- orthorhombic PtPb4 (Ccce, #68): DFT (r2SCAN) magnetic moment per atom 0.00 μ_B/atom
- MnSi8As7S8 (P1), (01-1) surface: r²SCAN+rVV10 surface energy 0.20 J/m2
- BaBiO(BO3) (Pna21): DFT (r2SCAN) atomic volume 15.0 Å³/atom
- Hf5GaSn3 (P63/mcm): r²SCAN, with faces that a learned potential relaxed and DFT didn't E_form of a 5 nm particle from MLFF-relaxed slabs not re-relaxed in DFT -0.237 eV/atom
- monoclinic Ni3RhGe4 (P2_1/m, #11): DFT (r2SCAN) bulk modulus B 157 GPa
- orthorhombic Zn3Te2Se (Imm2, #44): r²SCAN+rVV10 theoretical band gap 1.61 eV
- wolframite InNbO4: G0W0 with the Bethe-Salpeter equation (from r²SCAN) lowest zero-momentum exciton energy E_X (G0W0/BSE) 4.53 eV, theoretical E_b of the optical-gap exciton 0.64 eV
- orthorhombic Sr23PbHf4O32 (Cmmm, #65): G0W0 with spin-orbit coupling theoretical band gap 4.64 eV
- triclinic Ba8BiCr7F40 (P1, #1): r²SCAN+U formation energy -3.56 eV/atom
- cubic Ti3Hg3O (Fd-3m, #227): r²SCAN+rVV10 highest magnetic moment on any atom 0.64 μ_B, μ_0M 0.00 T, magnitude of the spin polarization at the Fermi level 0.00 %, ferromagnetic stabilization energy relative to the lowest competing magnetic order -13 meV per magnetic atom
- monoclinic Fe6Ga2Al (C2/m, #12): DFT (r2SCAN) highest magnetic moment on any atom 2.73 μ_B, μ_0M 1.58 T, magnitude of the spin polarization at the Fermi level 10 %, ferromagnetic stabilization energy relative to the lowest competing magnetic order 66 meV per magnetic atom
- monoclinic Sr2SmNbO6 (P2_1/c, #14): DFT (r2SCAN) atomic volume 14.5 Å³/atom
- TiTaN (P4/nmm), (001) surface: DFT (r2SCAN) (remark: on (001), O next to Ti, H to N and Ti) r²SCAN barrier height ΔE‡ for dissociating adsorbed H2O 0.46 eV, H2O dissociation TS energy (r2SCAN) -0.073 eV
- cubic CsSrH3 (110) surface (Pm-3m, #221): DFT (r2SCAN) surface energy 0.43 J/m2
- Mg6SnO8 (Fm-3m): hybrid DFT (HSE06) theoretical smallest direct band-gap energy E_g,dir 5.57 eV, theoretical band gap in the presence of spin-orbit coupling 5.57 eV
- SmMn6Ge6 (P6/mmm), (0001) surface: RPBE surface energy 1.40 J/m2